Computed values

Within PBEsol, Bi$_{2}$CN$_{2}$O$_{2}$ (P-3m1, #164) is found to have a strong optical absorption onset E$_{onset}$ at 10 μm⁻¹ of 2.500 eV, a reflectivity at 589 nm of 25.94 %, a real part of the complex refractive index at 589 nm of 3.076, an extinction coefficient at 589 nm of 0.005, a real part of the complex refractive index at 193 nm of 1.743 and an extinction coefficient at 193 nm of 1.433.
CoNaRb$_{2}$H$_{6}$ (P-3m1, #164) (+2.4% shear strain between [0001] and [1-100]) was studied in DD-r2SCANH, where its strong optical absorption onset E$_{onset}$ at 10 μm⁻¹ equals 8.307 eV, its reflectivity at 589 nm equals 4.455 %, its real part of the complex refractive index at 589 nm equals 1.535, its extinction coefficient at 589 nm equals 0.000, its real part of the complex refractive index at 193 nm equals 1.742 and its extinction coefficient at 193 nm equals 0.000.
trirutile VTa$_{2}$O$_{6}$ was studied in EV93 (remark: not the ground state), where its strong optical absorption onset E$_{onset}$ at 10 μm⁻¹ equals 0.944 eV, its reflectivity at 589 nm equals 14.00 %, its real part of the complex refractive index at 589 nm equals 1.886, its extinction coefficient at 589 nm equals 0.666, its real part of the complex refractive index at 193 nm equals 2.067 and its extinction coefficient at 193 nm equals 1.368.
Within N12, ε-FeSi (P213) (-1.5% biaxial strain in the (110) plane) is found to have a strong optical absorption onset E$_{onset}$ at 10 μm⁻¹ of 0.311 eV, a reflectivity at 589 nm of 47.39 %, a real part of the complex refractive index at 589 nm of 4.030, an extinction coefficient at 589 nm of 2.311, a real part of the complex refractive index at 193 nm of 3.063 and an extinction coefficient at 193 nm of 2.704.
Within GAM, SrLi$_{2}$GeSe$_{4}$ (I-42m, #121) (at 1 GPa) is found to have a strong optical absorption onset E$_{onset}$ at 10 μm⁻¹ of 3.022 eV, a reflectivity at 589 nm of 21.96 %, a real part of the complex refractive index at 589 nm of 2.764, an extinction coefficient at 589 nm of 0.011, a real part of the complex refractive index at 193 nm of 1.991 and an extinction coefficient at 193 nm of 1.992.
NiCoVSi$_{3}$ (R3m, #160) (+2.25% uniaxial strain along [1-100]) was studied in MN15, where its strong optical absorption onset E$_{onset}$ at 10 μm⁻¹ equals 2.733 eV, its reflectivity at 589 nm equals 42.44 %, its real part of the complex refractive index at 589 nm equals 4.739, its extinction coefficient at 589 nm equals 0.000, its real part of the complex refractive index at 193 nm equals 2.360 and its extinction coefficient at 193 nm equals 3.006.
Within r2SCANh, SnLi$_{4}$SiS$_{6}$ (P1, #1) (+3% uniaxial strain along [100]) is found to have a strong optical absorption onset E$_{onset}$ at 10 μm⁻¹ of 3.760 eV, a reflectivity at 589 nm of 13.90 %, a real part of the complex refractive index at 589 nm of 2.189, an extinction coefficient at 589 nm of 0.000, a real part of the complex refractive index at 193 nm of 2.609 and an extinction coefficient at 193 nm of 1.120.
Within HSE06, B8N2AsP3Sb2 (C2) is found to have a strong optical absorption onset E$_{onset}$ at 10 μm⁻¹ of 3.347 eV, a reflectivity at 589 nm of 28.77 %, a real part of the complex refractive index at 589 nm of 3.313, an extinction coefficient at 589 nm of 0.000, a real part of the complex refractive index at 193 nm of 3.044 and an extinction coefficient at 193 nm of 2.862.